DFT results

compound & system & theory & remark & result \\
\hline
bare (0001) face of ruthenium & reaction Hf(NEtMe)4 → Hf(NEtMe)3* + NEtMe* (Hf(NEtMe)4 = tetrakis(ethylmethylamido)hafnium) at a full inhibitor layer of acetylacetone (enol) (bound by Hacac → C5H7O2* + ½ H2; 2.5 per nm²), less one molecule per cell,, 1.57 nm² periodic slab model & rev-vdW-DF2//r2SCAN+rVV10 & not checked against measurements; from a constrained structure, not a true saddle & transition-state energy (relative to the separated reactants) 0.24 eV; activation barrier (from the adsorbed state) 1.35 eV; shift of the transition-state energy by the inhibitor (inhibited less uninhibited surface, each at its best site) 2.56 eV \\
amorphous Ta2O5 with 4.7 OH per nm² & reaction [C5H7O2]* + MoCl5 → Cl* + [C5H7O2]MoCl4* at a full inhibitor layer of acetylacetone (enol) (bound by Hacac + OH* → C5H7O2* + H2O; 3.1 per nm²), less one molecule per cell,, 1.27 nm² cell & HSE06-D3(BJ)//r2SCAN+rVV10 & not checked against measurements; one patch of a glass that a learned potential made; the slab has a lower form & transition-state energy (relative to the separated reactants) -0.12 eV; activation barrier (from the adsorbed state) 1.43 eV \\
Si$_{3}$N$_{4}$ (amorphous) & reaction Si-N + H2 → Si-H + H-N of one molecule with one Si-N bond, attack on Si bonded to 4 N, cleaving one typical 1.75 Å bond to N that links 3 Si, at 113° and 123° to that bond & r2SCAN+rVV10 & barely checked against measurements; a learned potential made the glass; probably about 0.2 eV too low, to judge by coupled cluster on molecules; the attacked bond doesn't fully break & transition-state energy (relative to the free gas and the empty glass) 2.42 eV; activation barrier (from the molecule's lowest state beside the bond) 1.46 eV \\
GeO$_{2}$ (amorphous) & reaction Ge-O + HF → Ge-F + H-O of one molecule with one Ge-O bond, lowest of all such bonds tested & r2SCAN+rVV10 & barely checked against measurements; a learned potential made the glass; probably about 0.2 eV too low, to judge by coupled cluster on molecules; the attacked bond doesn't fully break & transition-state energy (relative to the free gas and the empty glass) -0.28 eV \\
bare (110) face of tungsten & reaction MoO2Cl2 → MoO2Cl* + Cl* at a full inhibitor layer of trimethoxy(propyl)silane (bound by Si(nPr)(OMe)3 → SiC5H13O2* + CH2O* + ½ H2; 2.0 per nm²), less one molecule per cell,, 1.48 nm² periodic slab model & rev-vdW-DF2//r2SCAN+rVV10 & not checked against measurements; a higher saddle may lie on the way; from a constrained structure, not a true saddle; the reference layer relaxed to a lower form & transition-state energy (relative to the separated reactants) -4.45 eV \\
bare Co(0001) & reaction Ru(EtCp)2 → Ru(EtCp)* + EtCp* (Ru(EtCp)2 = bis(ethylcyclopentadienyl)ruthenium) at a full inhibitor layer of butanal (bound by butanal → C4H7O* + ½ H2; 6.1 per nm²), 1.47 nm² cell & optB88-vdW//r2SCAN+rVV10 & not checked against measurements; a structure isn't fully relaxed; a surface atom is drawn up, over an unknown barrier; the top may be a constrained point on the way into the layer & transition-state energy (relative to the separated reactants) 4.14 eV; shift of the transition-state energy by the inhibitor (inhibited less uninhibited surface, each at its best site) 4.59 eV \\
amorphous HfO2 with 6.7 OH per nm² & reaction O-H* + MoCl5 → O-MoCl4* + HCl, 1.19 nm² cell & ωB97M-V//r2SCAN+rVV10 & r2SCAN+rVV10 missed its lab check on barriers; one patch of a glass that a learned potential made; the saddle may be that of another motion & transition-state energy (relative to the separated reactants) -2.24 eV \\
a-SiO$_{2}$ (4.1 OH/nm²) & reaction O-[C6H15Si]* + MoO2Cl2 → O-MoOCl2(O[C6H15Si])* at a full inhibitor layer of butyl(dimethylamino)dimethylsilane (bound by SiMe2(nBu)(NMe2) + H* → SiC6H15* + C2H7N; 2.1 per nm²), 1.45 nm² periodic slab model & rev-vdW-DF2//r2SCAN+rVV10 & not checked against measurements; one patch of a glass that a learned potential made; the slab has a lower form & transition-state energy (relative to the separated reactants) 1.49 eV; activation barrier (from the adsorbed state) 1.95 eV; reaction energy (from the separated reactants to the adsorbed products) -0.36 eV \\